First-principles data

Pd12Bi3Te [P4/mmm] was studied in r2SCAN, where its Te 5s PDOS per atom integrated over occupied states equals 1.8, its centroid of the occupied Te 5s PDOS (EF = 0) equals -12.25 eV, its Te 5p PDOS per atom integrated over occupied states equals 4.0 and its centroid of the occupied Te 5p PDOS (EF = 0) equals -4.72 eV.
La2IrPdAs2O2 [P-4m2] was studied in r2SCAN, where its O 2p PDOS per atom integrated over occupied states equals 4.7 and its centroid of the occupied O 2p PDOS (EF = 0) equals -4.32 eV.
Within r2SCAN, Sc6SnP2Se3 [C2/m] is found to have a Sc 3d PDOS per atom integrated over occupied states of 1.8, a centroid of the occupied Sc 3d PDOS (EF = 0) of -3.01 eV, a Sn 5s PDOS per atom integrated over occupied states of 1.4, a centroid of the occupied Sn 5s PDOS (EF = 0) of -7.69 eV, a Sn 5p PDOS per atom integrated over occupied states of 3.3 and a centroid of the occupied Sn 5p PDOS (EF = 0) of -2.02 eV.
Rb4U3PuSe8 [R-3m] was studied in r²SCAN+rVV10, where its Rb 4p PDOS per atom integrated over occupied states equals 6.0, its centroid of the occupied Rb 4p PDOS (EF = 0) equals -12.38 eV, its U 6d PDOS per atom integrated over occupied states equals 2.0, its U 5f PDOS per atom integrated over occupied states equals 3.1, its centroid of the occupied U 5f PDOS (EF = 0) equals -0.52 eV and its Pu 6d PDOS per atom integrated over occupied states equals 1.9.
ordered BeSnAs1.5P0.5 [C2] was studied in r2SCAN, where its Sn 5s PDOS per atom integrated over occupied states equals 1.3, its centroid of the occupied Sn 5s PDOS (E_VBM = 0) equals -7.90 eV, its Sn 5p PDOS per atom integrated over occupied states equals 2.2, its As 4s PDOS per atom integrated over occupied states equals 1.4, its centroid of the occupied As 4s PDOS (E_VBM = 0) equals -11.00 eV and its As 4p PDOS per atom integrated over occupied states equals 3.6.
Within r²SCAN+U+rVV10, RbCuCl3 [C2/c] is found to have a Rb 4p PDOS per atom integrated over occupied states of 6.0, a centroid of the occupied Rb 4p PDOS (E_VBM = 0) of -8.96 eV, a Cu 3d PDOS per atom integrated over occupied states of 9.3, a centroid of the occupied Cu 3d PDOS (E_VBM = 0) of -3.40 eV, a Cl 3p PDOS per atom integrated over occupied states of 5.6 and a centroid of the occupied Cl 3p PDOS (E_VBM = 0) of -1.86 eV.
BaSr2Ge3O9 [P-1] was studied in r2SCAN, where its O 2p PDOS per atom integrated over occupied states equals 5.1 and its centroid of the occupied O 2p PDOS (E_VBM = 0) equals -1.86 eV.
Within r2SCAN, ScAuAl [P-62c] is found to have a Sc 3d PDOS per atom integrated over occupied states of 1.8, a centroid of the occupied Sc 3d PDOS (EF = 0) of -2.19 eV, an Au 5d PDOS per atom integrated over occupied states of 9.5, a centroid of the occupied Au 5d PDOS (EF = 0) of -5.68 eV, an Al 3p PDOS per atom integrated over occupied states of 2.6 and a centroid of the occupied Al 3p PDOS (EF = 0) of -3.09 eV.
Within r2SCAN, Ac(OH)S [P3m1] is found to have a H 1s PDOS per atom integrated over occupied states of 0.3, a centroid of the occupied H 1s PDOS (E_VBM = 0) of -6.50 eV, a S 3p PDOS per atom integrated over occupied states of 4.7 and a centroid of the occupied S 3p PDOS (E_VBM = 0) of -1.02 eV.
Ni5RhTe12 [C2/m] was studied in r²SCAN+rVV10, where its Ni 3d PDOS per atom integrated over occupied states equals 8.8, its centroid of the occupied Ni 3d PDOS (EF = 0) equals -2.65 eV, its Rh 4d PDOS per atom integrated over occupied states equals 8.3, its centroid of the occupied Rh 4d PDOS (EF = 0) equals -2.87 eV, its Te 5s PDOS per atom integrated over occupied states equals 1.9 and its centroid of the occupied Te 5s PDOS (EF = 0) equals -11.75 eV.
NiS2 [P21/c] was studied in r²SCAN+rVV10, where its Ni 3d PDOS per atom integrated over occupied states equals 8.7, its centroid of the occupied Ni 3d PDOS (EF = 0) equals -2.42 eV, its S 3p PDOS per atom integrated over occupied states equals 4.3 and its centroid of the occupied S 3p PDOS (EF = 0) equals -5.20 eV.
Within r2SCAN, Ti4NiGe3 [I4/mcm] is found to have a Ti 3d PDOS per atom integrated over occupied states of 3.0, a centroid of the occupied Ti 3d PDOS (EF = 0) of -1.85 eV, a Ni 3d PDOS per atom integrated over occupied states of 8.9, a centroid of the occupied Ni 3d PDOS (EF = 0) of -2.13 eV, a Ge 4s PDOS per atom integrated over occupied states of 1.4 and a centroid of the occupied Ge 4s PDOS (EF = 0) of -9.45 eV.
Cs2AcPuS4 [P2/m] was studied in r²SCAN+rVV10, where its Cs 5p PDOS per atom integrated over occupied states equals 5.9, its centroid of the occupied Cs 5p PDOS (E_VBM = 0) equals -9.11 eV, its Ac 6d PDOS per atom integrated over occupied states equals 1.7, its Ac 5f PDOS per atom integrated over occupied states equals 0.5, its centroid of the occupied Ac 5f PDOS (E_VBM = 0) equals -3.22 eV and its Pu 6d PDOS per atom integrated over occupied states equals 1.9.
Au3ZnGa [P21/m] was studied in r2SCAN, where its Au 5d PDOS per atom integrated over occupied states equals 9.7, its centroid of the occupied Au 5d PDOS (EF = 0) equals -4.88 eV, its Zn 3d PDOS per atom integrated over occupied states equals 10, its centroid of the occupied Zn 3d PDOS (EF = 0) equals -7.71 eV, its Ga 4s PDOS per atom integrated over occupied states equals 1.5 and its centroid of the occupied Ga 4s PDOS (EF = 0) equals -6.34 eV.
Within r2SCAN, YIrH6 [R-3m] is found to have an Y 4d PDOS per atom integrated over occupied states of 1.7, a centroid of the occupied Y 4d PDOS (E_VBM = 0) of -3.38 eV, an Ir 5d PDOS per atom integrated over occupied states of 8.0, a centroid of the occupied Ir 5d PDOS (E_VBM = 0) of -2.69 eV, a H 1s PDOS per atom integrated over occupied states of 1.2 and a centroid of the occupied H 1s PDOS (E_VBM = 0) of -4.09 eV.
Within r2SCAN, Sr2Cu4BiSb3 [P-4m2] is found to have a Sb 5s PDOS per atom integrated over occupied states of 1.7, a centroid of the occupied Sb 5s PDOS (EF = 0) of -9.66 eV, a Sb 5p PDOS per atom integrated over occupied states of 4.2 and a centroid of the occupied Sb 5p PDOS (EF = 0) of -3.09 eV.
Within r2SCAN, LaCu4AsP2 [P4/nmm] is found to have a La 5d PDOS per atom integrated over occupied states of 2.4, a centroid of the occupied La 5d PDOS (EF = 0) of -3.82 eV, a La 4f PDOS per atom integrated over occupied states of 0.3, a centroid of the occupied La 4f PDOS (EF = 0) of -2.17 eV, a Cu 3d PDOS per atom integrated over occupied states of 9.7 and a centroid of the occupied Cu 3d PDOS (EF = 0) of -3.41 eV.
Nb6Cr5Mn [Immm] was studied in r2SCAN, where its Nb 4d PDOS per atom integrated over occupied states equals 4.2, its centroid of the occupied Nb 4d PDOS (EF = 0) equals -2.22 eV, its Cr 3d PDOS per atom integrated over occupied states equals 5.1, its centroid of the occupied Cr 3d PDOS (EF = 0) equals -1.58 eV, its Mn 3d PDOS per atom integrated over occupied states equals 5.9 and its centroid of the occupied Mn 3d PDOS (EF = 0) equals -1.69 eV.
ScRuPdGa [F-43m] was studied in r2SCAN, where its Sc 3d PDOS per atom integrated over occupied states equals 1.8, its centroid of the occupied Sc 3d PDOS (EF = 0) equals -2.80 eV, its Ru 4d PDOS per atom integrated over occupied states equals 7.6, its centroid of the occupied Ru 4d PDOS (EF = 0) equals -2.15 eV, its Pd 4d PDOS per atom integrated over occupied states equals 9.2 and its centroid of the occupied Pd 4d PDOS (EF = 0) equals -4.18 eV.
Li3Ca3Bi2Sb [P-62m] was studied in r²SCAN+rVV10, where its Sb 5p PDOS per atom integrated over occupied states equals 4.9 and its centroid of the occupied Sb 5p PDOS (E_VBM = 0) equals -1.76 eV.
Within r²SCAN+rVV10, Sb4O5Cl2 [P21/c] is found to have a Cl 3p PDOS per atom integrated over occupied states of 5.6 and a centroid of the occupied Cl 3p PDOS (E_VBM = 0) of -2.18 eV.
Within r2SCAN, Mn6FeSnN2 [P4/mmm] is found to have a Sn 5p PDOS per atom integrated over occupied states of 3.3, a centroid of the occupied Sn 5p PDOS (EF = 0) of -3.77 eV, a N 2p PDOS per atom integrated over occupied states of 4.4 and a centroid of the occupied N 2p PDOS (EF = 0) of -6.02 eV.
CmSF [P4/nmm] was studied in r2SCAN, where its Cm 6d electron count per atom (filled states) equals 1.5, its occupied Cm 6d band center relative to the VBM equals -4.13 eV, its Cm 5f electron count per atom (filled states) equals 7.1, its occupied Cm 5f band center relative to the VBM equals -2.24 eV, its S 3p PDOS per atom integrated over occupied states equals 4.6 and its centroid of the occupied S 3p PDOS (E_VBM = 0) equals -1.79 eV.
BaZnPF [P4/nmm] was studied in r2SCAN, where its F 2p PDOS per atom integrated over occupied states equals 5.7 and its centroid of the occupied F 2p PDOS (E_VBM = 0) equals -5.39 eV.
CuCd(AsO4)(OH) [Pnma] was studied in r²SCAN+U, where its As 4s PDOS per atom integrated over occupied states equals 0.5, its centroid of the occupied As 4s PDOS (E_VBM = 0) equals -8.86 eV, its As 4p PDOS per atom integrated over occupied states equals 1.2, its centroid of the occupied As 4p PDOS (E_VBM = 0) equals -4.95 eV, its O 2p PDOS per atom integrated over occupied states equals 5.1 and its centroid of the occupied O 2p PDOS (E_VBM = 0) equals -3.07 eV.
ThTeO5 [C2/c] was studied in r2SCAN, where its Te 5p PDOS per atom integrated over occupied states equals 1.2, its centroid of the occupied Te 5p PDOS (E_VBM = 0) equals -5.39 eV, its O 2p PDOS per atom integrated over occupied states equals 4.9 and its centroid of the occupied O 2p PDOS (E_VBM = 0) equals -2.27 eV.
MnSbTe3 [Pnma] was studied in r²SCAN+rVV10, where its Mn 3d PDOS per atom integrated over occupied states equals 5.4, its centroid of the occupied Mn 3d PDOS (EF = 0) equals -3.58 eV, its Sb 5s PDOS per atom integrated over occupied states equals 1.9, its centroid of the occupied Sb 5s PDOS (EF = 0) equals -9.24 eV, its Sb 5p PDOS per atom integrated over occupied states equals 2.8 and its Te 5s PDOS per atom integrated over occupied states equals 1.9.
Ba2Ag4Bi3Sb [P-4m2] was studied in r²SCAN+rVV10, where its Ba 5p PDOS per atom integrated over occupied states equals 6.0, its centroid of the occupied Ba 5p PDOS (EF = 0) equals -13.93 eV, its Ag 4d PDOS per atom integrated over occupied states equals 9.8, its centroid of the occupied Ag 4d PDOS (EF = 0) equals -4.85 eV, its Bi 6s PDOS per atom integrated over occupied states equals 1.8 and its centroid of the occupied Bi 6s PDOS (EF = 0) equals -10.99 eV.
Within r2SCAN, La3CuZn2 [Cmmm] is found to have a Zn 3d PDOS per atom integrated over occupied states of 9.9 and a centroid of the occupied Zn 3d PDOS (EF = 0) of -7.19 eV.
La2Pd3Zn2 [C2/m] was studied in r2SCAN, where its Zn 3d PDOS per atom integrated over occupied states equals 9.9 and its centroid of the occupied Zn 3d PDOS (EF = 0) equals -7.38 eV.
Within r2SCAN, Zr2N2S [P63/mmc] is found to have a Zr 4d PDOS per atom integrated over occupied states of 2.1, a centroid of the occupied Zr 4d PDOS (E_VBM = 0) of -3.73 eV, a N 2p PDOS per atom integrated over occupied states of 4.1, a centroid of the occupied N 2p PDOS (E_VBM = 0) of -3.21 eV, a S 3p PDOS per atom integrated over occupied states of 4.8 and a centroid of the occupied S 3p PDOS (E_VBM = 0) of -3.07 eV.
Within r2SCAN, YZn [Pnma] is found to have an Y 4d PDOS per atom integrated over occupied states of 2.4, a centroid of the occupied Y 4d PDOS (EF = 0) of -1.48 eV, a Zn 3d PDOS per atom integrated over occupied states of 9.9 and a centroid of the occupied Zn 3d PDOS (EF = 0) of -7.24 eV.